When an O atom (of a hydroxyl; neighbours Ga at 1.89 Å (which has 4 O), Ga at 2.05 Å (5 O); H at 0.985 Å; 0.99 Å from the defect) at interstitial H (charge -1; as a hydroxyl; nearest metals Ga at 2.3 Å, Ga at 2.3 Å, Ga at 2.4 Å, Ga at 2.5 Å and Ga at 2.9 Å) in a-Ga₂O₃ is calculated with r²SCAN ΔSCF (remark: a learned potential made the glass; metals trap two of the electrons; includes a lasting rearrangement of the glass; without the cell's charged background, about 0.2 eV higher per unit of positive charge), the core-level O 1s binding-energy shift (relative to its element's mean in the defect-free film) is 1.00 eV. When Al incorporated on the Hf sublattice paired with W incorporated on the Hf sublattice (AlHf–WHf) in monoclinic HfO₂ (P2₁/c) (charge +1, atom: O with 1 W at 1.90 Å, 2 Hf at 2.14 to 2.20 Å and 1 O at 2.42 Å, 1.9 Å from the defect) is calculated with r²SCAN ΔSCF (remark: such values missed their lab check), the core-level O 1s binding-energy shift (relative to the same site in the perfect crystal) is 0.36 eV, the core-level O 1s binding-energy shift (relative to the mean over O's sites in the perfect crystal) is 0.60 eV, the initial-state part of the O 1s shift (relative to the same site in the perfect crystal) is 0.67 eV and the final-state (screening) part of the O 1s shift (relative to the same site in the perfect crystal) is -0.31 eV. When an O atom (bonded to 2 Si at 1.63 to 1.98 Å and 1 Hf at 2.16 Å; 2.5 Å from the defect's centre; 0.7 Å into the amorphous SiO2 from the interface) at interstitial H (charge -1; 3.1 Å into the amorphous SiO2 from the interface) in a stack of m-HfO₂(001) on a-SiO₂ is calculated with HSE06 ΔSCF (remark: atoms' shifts narrowly missed their lab check; one small model of the interface; includes this model's interface dipole), the core-level O 1s binding-energy shift (relative to the mean line inside the monoclinic HfO2 without the defect) is 0.67 eV. We ran r²SCAN ΔSCF on an O atom (of a hydroxyl; neighbours Ga at 1.84 Å (which has 4 O), Ga at 1.95 Å (4 O); H at 1.002 Å; 1.0 Å from the defect) at an O vacancy holding two H (charge +2; as one H on metal and a hydroxyl; the missing O was bonded to 3 Ga; nearest metals Ga at 1.8 Å, Ga at 2.1 Å, Ga at 2.1 Å, Ga at 3.1 Å and Ga at 3.6 Å) in amorphous In-Ga oxide (In:Ga = 1:5) (remark: a learned potential made the glass; without the cell's charged background, about 0.2 eV higher per unit of positive charge) and found that its core-level O 1s binding-energy shift (relative to its element's mean in the defect-free film) is 1.50 eV. We ran HSE06 ΔSCF on r²SCAN+rVV10 geometries on an O atom (in H2HfO2; bonded to H and Hf; one of 2 alike) of the adsorbed product of the step O-H* + O-Hf(OH)3* → (O)2Hf(OH)2* + H2O (earlier: HfCl4 binds at O-H and loses Cl as HCl, then H2O replaces the grafted group's Cl with OH, releasing HCl (three times)) on hydroxyl-terminated α-Al₂O₃(0001) at a bridging OH coverage of 15.3 nm⁻² (areal coverage of 0.73 per square nanometer) (remark: its lab check passed, but had no case like this; the product may have lower forms) and found that its core-level O 1s binding-energy shift (relative to the substrate's own line) is 1.44 eV. We ran HSE06 ΔSCF on r²SCAN geometries on an O atom (of a hydroxyl; neighbours Ga at 1.93 Å (which has 5 O), Ga at 2.11 Å (4 O); H at 0.968 Å; 0.97 Å from the defect) at interstitial H (charge -1; as a hydroxyl; nearest metals Ga at 2.4 Å, Ga at 2.6 Å, Zn at 2.7 Å, Ga at 3.0 Å and Ga at 3.2 Å) in amorphous Ga-Zn oxide (Ga:Zn = 5:1) (remark: a learned potential made the glass; metals trap two of the electrons; includes a lasting rearrangement of the glass; without the cell's charged background, about 0.2 eV higher per unit of positive charge) and found that its core-level O 1s binding-energy shift (relative to its element's mean in the defect-free film) is 0.61 eV. We ran r²SCAN ΔSCF on an O atom (of a hydroxyl; neighbours Ga at 1.97 Å (which has 4 O), Ga at 1.97 Å (5 O); H at 0.983 Å; 0.98 Å from the defect) at interstitial H (charge +1; as a hydroxyl; nearest metals Ga at 2.4 Å, Ga at 2.4 Å, Ga at 2.7 Å, In at 3.1 Å and Ga at 3.1 Å) in a-InGaZnO (In:Ga:Zn = 1:4:1) (remark: a learned potential made the glass; without the cell's charged background, about 0.2 eV higher per unit of positive charge) and found that its core-level O 1s binding-energy shift (relative to its element's mean in the defect-free film) is 1.50 eV. When an O atom (bonded to C, and to Ti of the surface; accepting an H bond from O) of intact adsorbed acetylacetone (enol) on TiO₂(101) (anatase, clean surface) (areal coverage of 0.86 per square nanometer) is calculated with HSE06 ΔSCF on r²SCAN+rVV10 geometries (remark: not checked against measurements), the core-level O 1s binding-energy shift (relative to O bonded to C in gaseous Hacac) is 0.55 eV. When an O atom (neighbours Ga at 1.88 Å (which has 4 O), Zn at 1.95 Å (4 O), Zn at 2.08 Å (4 O), Zn at 2.14 Å (4 O); 2.4 Å from the defect) at interstitial H (charge -1; as H on metal; nearest metals Zn at 1.6 Å, Zn at 1.8 Å, Ga at 3.1 Å, Ga at 3.1 Å and Zn at 3.3 Å) in non-crystalline Ga-Zn oxide of metal composition Ga:Zn = 1:1 is calculated with HSE06 ΔSCF on r²SCAN geometries (remark: not checked against measurements; a learned potential made the glass; usually not the lowest form at this charge; without the cell's charged background, about 0.2 eV higher per unit of positive charge), the core-level O 1s binding-energy shift (relative to its element's mean in the defect-free film) is -0.47 eV. When the O atom (of those within 4 Å) whose 1s level changes most at an O vacancy holding one H (charge -1; with two electrons trapped on metals) in non-crystalline In-Ga oxide of metal composition In:Ga = 1:2 is calculated with LAK ΔSCF on r²SCAN geometries (remark: not checked against measurements; a learned potential made the glass; without the cell's charged background, about 0.2 eV higher per unit of positive charge; some sites may ionize in a larger cell; some sites aren't minima in HSE06; some sites include a lasting rearrangement of the glass; most sites are probably less stable than at charge +1), the core-level O 1s binding-energy shift (relative to its element's mean in the defect-free film, mean over the 8 sites where it's bonded to 1 In and 2 Ga) is -0.09 eV.